First-principles data

When Se$_\text{C}$ in diamond (C) (neutral) is calculated with HSE06 (remark: from a small supercell, whose images affect the defect strongly; rough, as it relaxed to another structure than r2SCAN's; that move may be an artifact of one k-point; rough, as its distortion may be an artifact of one k-point), the nearest-neighbor Se–C distance (2 C atoms) is 1.80 Å, the distance between Se and its 3rd closest C neighbor is 1.85 Å and the interatomic distance r(Se–C) to the 4th closest C atom is 1.87 Å.